{"compound": "Zn2MnPd2O8", "space_group": "C2/m", "system": "(100) surface, ending in Zn over 4 O", "method": "r²SCAN", "surface formation energy [J m⁻²]": 0.45}
{"compound": "gudmundite (FeSbS)", "system": "N dopant on a S site", "method": "r²SCAN with HSE06 band edges", "remark": "further charges may be stable", "ZPL (h⁺ capture at q = -1) [eV]": 0.89, "Franck–Condon relaxation energy on hole trapping by the -1 charge state [eV]": 0.18, "mean phonon energy E_ph for capture of a hole by the -1 charge state [meV]": 34, "lower bound on the Huang–Rhys factor S for hole capture in charge state -1": 5.2, "classical nonradiative hole-trapping barrier (defect charge -1 before capture) [eV]": 0.73, "emission maximum assuming radiative hole capture by a center of charge -1 [eV]": 0.71}